First-principles data

Task: estimate the derived from the RPA on formation and cohesion (on r²SCAN's orbitals) result for Ti2Sn (space group P63/mmc).
Answer: E_form(RPA) of the compound, normalized to one Sn atom -1.23 eV